| crystal | space group | case | theory | remark | result |
|---|---|---|---|---|---|
| non-crystalline In-Ga oxide of metal composition In:Ga = 2:1 | - | 108 O atoms, sample 4, generated by quenching, no defect introduced | DFT-r2SCAN | not checked against measurements; a learned potential made the glass | mean initial-state O 1s binding-energy shift (of the 21 bonded to 2 In and 1 Ga, relative to the mean of all) -0.19 eV; mean initial-state O 1s binding-energy shift (of the 15 bonded to 2 In and 2 Ga, relative to the mean of all) 0.21 eV; mean initial-state O 1s binding-energy shift (of the 13 bonded to 3 In, relative to the mean of all) -0.39 eV; mean initial-state O 1s binding-energy shift (of the 35 bonded to 3 In and 1 Ga, relative to the mean of all) 0.16 eV; mean initial-state O 1s binding-energy shift (of the 12 bonded to 4 In, relative to the mean of all) 0.10 eV; mean initial-state O 1s binding-energy shift (of the 9 bonded to 1 In and 2 Ga, relative to the mean of all) -0.16 eV |
| interstitial O atom in the vicinity of the a-Al2O3/a-SiO2 interface | - | amorphous Al2O3 layer, 0.9 Å away from interface 2, bonded to 4 aluminum atom(s) when the charge is +2 and 4 when it is -2 | HISS | one site in one model; shallow levels aren't counted; a charge that is stable in HSE06 wasn't tried in r2SCAN; the defect moves or rebonds away from this site | stable charge with the Fermi level at the VBM of amorphous Al2O3 2 e; stable charge with the Fermi level at the CBM of amorphous Al2O3 -2 e |
| H-covered Si0.5Ge0.5(100) surface (2×1, 1 H on each dimer atom) | - | etch step (*Ge)(*Si)(*SiH)Ge(OH) + H2O(g) → (*Si)(*SiH)Ge(OH)2 + *GeH (H2O breaking the Ge-Ge back bond), initial Ge coordination: O 1.81, Si 2.40, Si 2.47, Ge 2.45 Å, 2.45 Å bond broken, cell area 1.22 nm² | transition-state theory on RPBE//r2SCAN+rVV10 | r2SCAN+rVV10 missed its lab check on barriers; one random arrangement of the alloy | log10 of the rate of crossing the barrier in s⁻¹ (from the gas at 1 Torr, per free site, 25 °C) -26.8; log10 of the rate of crossing the barrier in s⁻¹ (from the gas at 1 Torr, per free site, 250 °C) -14.6; log10 of the rate of crossing the barrier in s⁻¹ (from the gas at 1 Torr, per free site, 600 °C) -8.0 |
| bare Al(111) substrate | - | ordered monolayer of the amine C4H11N (R-NH2 → RNH2*, R = butyl), grafting density 4.84 molecules/nm², 1 per simulation cell | BEEF-vdW on rev-vdW-DF2 geometries | not checked against measurements; a thicker slab binds a little more weakly | reaction energy per molecule (from the uncoated surface and the gas, negative if favourable) -0.60 eV |
| an extra Ni atom in amorphous sp²-bonded BN | - | mean over cells' lowest sites | r2SCAN+rVV10 on r2SCAN geometries | not checked against measurements; the glass is a bond-switching model; inside a band | transition level above valence band (+2/+1) -0.03 eV |
| individual Mo adatom at the Ag(111) B-step with triangular microfacets | - | - | r2SCAN+rVV10 | this method missed its lab check on metal adatoms; one such structure, met by chance | adsorption energy from the free atom, once it has entered or rearranged the surface -2.898 eV |
| low-density amorphous InGaZnO4 (5.24 g/cm³) | - | O atom (of those within 4 Å) whose 1s level changes most at an O vacancy holding one H (charge -1; with two electrons trapped on metals) | LAK ΔSCF on r2SCAN geometries | not checked against measurements; a learned potential made the glass; without the cell's charged background, about 0.2 eV higher per unit of positive charge; some sites may ionize in a larger cell; some sites include a lasting rearrangement of the glass; most sites are probably less stable than at charge +1 | core-level O 1s binding-energy shift (relative to its element's mean in the defect-free film, mean over 30 sites) -0.23 eV; core-level O 1s binding-energy shift (relative to its element's mean in the defect-free film, lowest of 30 sites) -1.03 eV; core-level O 1s binding-energy shift (relative to its element's mean in the defect-free film, highest of 30 sites) 0.79 eV; core-level O 1s binding-energy shift (relative to its element's mean in the defect-free film, mean over the 3 sites where it's bonded to 1 Ga and 2 Zn) 0.11 eV; core-level O 1s binding-energy shift (relative to its element's mean in the defect-free film, mean over the 4 sites where it's bonded to 2 In and 1 Ga) -0.13 eV |
| (10-10) face of beta-Si3N4 carrying 4.5 NH2 sites and 4.5 NH sites per nm² | - | band of the scissor of NH2 bonded to Si (the lower in wavenumber of 2 such; one mode per cell) at the reacting site after the step N-H* + Hf(NMe2)4 → N-Hf(NMe2)3* + HNMe2, computational cell 1.3 nm² in area | rev-vdW-DF2 | not checked against measurements; the product may have lower forms | infrared intensity (per cell, field normal to the surface) 12 km/mol |
| adsorbate-free Ru(0001) | - | band of the rock of CH3 bonded to Ru and Si (mixed with the rock of CH3 bonded to Si; the 3rd highest in wavenumber of 3 such; 3 modes per cell) at the reacting site after the step SiHMe3 → SiMe3* + H*, computational cell 1.0 nm² in area | DFT-PBEsol | such values missed their lab check in r2SCAN+rVV10; the product may have lower forms | harmonic wavenumber (intensity-weighted mean) 685 cm-1 |
| adsorbate-free Mo(110) | - | band of the antisymmetric C-H stretch of CH3 bonded to In (2 modes per cell) at the reacting site after the step InMe3 → InMe2* + Me*, computational cell 1.1 nm² in area | rev-vdW-DF2 | not checked against measurements; the product may have lower forms | infrared intensity (per cell, field normal to the surface) 0.3 km/mol |
| gaseous GaMe2(iPr-amd) | - | name: (N,N'-diisopropylacetamidinato)dimethylgallium | B2GP-PLYP-D3(BJ)//ωB97X-D3(BJ) | not checked against measurements; the ion is at best metastable; a dipole-bound anion wouldn't show in this basis | adiabatic electron affinity -0.89 eV |
| Ge | - | substitutional Au dopant (Au_Ge), ground-state configuration in each charge state | DFT-HSE06 | the spin is unsure | transition level above the valence band top at a hydrostatic volume change of -1.5% (+1/0) 0.074 eV; transition level above the valence band top at a hydrostatic volume change of +1.5% (+1/0) 0.058 eV; transition level above the valence band top at -1% strain under uniaxial stress along [110] in the most favourable orientation (+1/0) 0.074 eV; transition level above the valence band top at +1% strain under uniaxial stress along [110] in the most favourable orientation (+1/0) 0.076 eV |
| Cu | Fm-3m | Rh_Cu-N_i pair, 108-site cell, d_pair = 4.07 Å, 1 host neighbor in common, CN(N–Cu) = 6 | RPBE on rescaled r2SCAN geometries | not checked against measurements | binding energy (positive if they attract) 0.011 eV |
| non-crystalline In-Zn oxide of metal composition In:Zn = 5:1 | - | 21 O atoms (those within 4 Å of the defect) at an O vacancy holding two H (charge 0; as two H on metals; the missing O was bonded to 3 In; nearest metals In at 1.8 Å, In at 2.3 Å, In at 2.4 Å, In at 3.1 Å and In at 3.3 Å) | DFT-r2SCAN | not checked against measurements; a learned potential made the glass | mean initial-state O 1s binding-energy shift (relative to the same atoms without the defect) 0.06 eV |
| TaSi2 | P6_222 | freestanding 1.61-nm-thick (10-10)-oriented thin film, 23 atomic planes thick, silicon outermost on each side, initially 0.66 Å from the silicon plane beneath | PBEsol on rescaled r2SCAN geometries | - | density of states at the Fermi level 0.448 states/(eV atom) |
| Au diffusion in bulk fcc Ir | - | - | DFT-r2SCAN | this method missed its lab check | migration barrier of the pair of substitutional Au and a vacancy on Ir sites 2.63 eV |